Computed values

trigonal Co1 Ni1 Si6 Ti1 (space group P3m1) | DFT (PBEsol) | average DOS within approximately ±0.4 eV of the Fermi level: 0.299 states/eV per atom
orthorhombic Ba2 Fe4 S3 Se3 (space group Amm2), bromine atom occupying a selenium lattice site (Br_Se) (4-fold site), 1/6 substitution | DFT (PBEsol) | average DOS within approximately ±0.4 eV of the Fermi level: 0.726 states/eV per atom | electron spin polarization in an energy window around EF: -12.72 % | total spin moment ms of the cell: 21.53 Bohr magnetons | maximum site-projected spin moment: 2.671 Bohr magnetons
monoclinic Ga2 Hf5 N2 Zr1 (space group Cm) | r2SCAN meta-GGA | average DOS within approximately ±0.4 eV of the Fermi level: 0.454 states/eV per atom
W3MoGeSi7 (space group Pm), Al substituting for Si (site 6 of 7), 7.14% Al | DFT-LDA | average DOS within approximately ±0.4 eV of the Fermi level: 0.214 states/eV per atom
epsilon-FeSi-type NiSi, neutral vacancy on the silicon sublattice (V_Si), 32 atoms per supercell | DFT (PBEsol) | average DOS within approximately ±0.4 eV of the Fermi level: 0.337 states/eV per atom
ZrTiPt2Te8 (space group P2/m), Bi substituting for Te (site 2 of 4), 6.25% Bi | rSCAN | average DOS within approximately ±0.4 eV of the Fermi level: 0.420 states/eV per atom
orthorhombic C1 Ge1 Si1 Sn1 (space group Pmn21) | r2SCAN meta-GGA | average DOS within approximately ±0.4 eV of the Fermi level: 0.270 states/eV per atom | energy relative to the composition-weighted average of Ge2SiC and Sn2SiC in their Pmn21 forms: -24.32 meV atom⁻¹
orthorhombic Hf1 N1 Ti1 (space group Cmmm), zirconium atom occupying a hafnium lattice site (Zr_Hf), 1/8 substitution | r2SCAN meta-GGA | average DOS within approximately ±0.4 eV of the Fermi level: 0.434 states/eV per atom
hexagonal Ca1 Pb1 Pd1 (space group P-62m), neutral antisite calcium on the palladium sublattice (Ca_Pd) (next to 6 Ca and 3 Pb), 27 atoms per supercell | SCAN | average DOS within approximately ±0.4 eV of the Fermi level: 0.424 states/eV per atom
orthorhombic B4 Co1 Fe3 (space group Imm2) | DFT (PBEsol) | average DOS within approximately ±0.4 eV of the Fermi level: 0.650 states/eV per atom | electron spin polarization in an energy window around EF: -45.50 % | maximum site-projected spin moment: 1.485 Bohr magnetons
Au3Mg2Zn (space group P-3m1) | DFT (PBEsol) | average DOS within approximately ±0.4 eV of the Fermi level: 0.259 states/eV per atom | maximum zone-centre vibrational frequency of the computational cell: 263.5 cm-1 | direction-averaged Drude plasma frequency: 8.303 eV | ab-plane unscreened plasma frequency: 8.272 eV | ħω_p,c: 8.363 eV | direction-averaged resistivity scaling figure of merit (ρ0λ): 9.376 10⁻¹⁶ Ω m²
Ti9WGe6 (space group Amm2) | DFT (PBE) | average DOS within approximately ±0.4 eV of the Fermi level: 0.805 states/eV per atom
cubic ordered Sr0.25Ca0.75 (space group Pm-3m) | DFT (PBE) | average DOS within approximately ±0.4 eV of the Fermi level: 1.221 states/eV per atom | direction-averaged Drude plasma frequency: 3.325 eV | direction-averaged resistivity scaling figure of merit (ρ0λ): 14.04 10⁻¹⁶ Ω m² | ΔE_mix vs. Fm-3m Ca and Fm-3m Sr: 13.95 meV atom⁻¹
hexagonal Ag1 Cu2 Sn1 (space group P-6m2), cadmium atom occupying a tin lattice site (Cd_Sn), 1/8 substitution | r2SCAN meta-GGA | average DOS within approximately ±0.4 eV of the Fermi level: 0.375 states/eV per atom
hexagonal ordered W0.5Mo0.5N (space group P63/mmc) | r2SCAN meta-GGA | average DOS within approximately ±0.4 eV of the Fermi level: 0.353 states/eV per atom
trigonal Se1 Te1 Zr1 (space group P3m1), neutral vacancy on the tellurium sublattice (V_Te), 27 atoms per supercell | PBE+D3(BJ) | average DOS within approximately ±0.4 eV of the Fermi level: 0.378 states/eV per atom